Calculated properties

| Compound | Space group | Theory | E_f [eV per atom] |
|---|---|---|---|
| AgGa2Al | R3m | r²SCAN | 0.1 |
| Rb2BeF4 | Pnma | r²SCAN | -3.3 |
| CuNiSbS4 | Imma | r²SCAN | -0.4 |
| YIn | P4/mmm | r²SCAN | -0.6 |
| Hg2ZrS2 | P-3m1 | r2SCAN+rVV10 | -1.0 |
| La5Pb3I | P63/mcm | r²SCAN | -1.0 |
| DyNi4As2 | P42/mnm | r²SCAN | -0.7 |
| ZrNbAs | Pmmn | r²SCAN | -0.9 |
| ordered Hf0.5Ti0.5Rh3 | P4/mmm | r²SCAN | -0.7 |
| CsCaNpCl6 | P-31c | r2SCAN+rVV10 | -2.5 |
| SrAl2P2 | P6_3/mmc | r²SCAN | -0.9 |
| Li4TeS | P4/mmm | r²SCAN | -1.3 |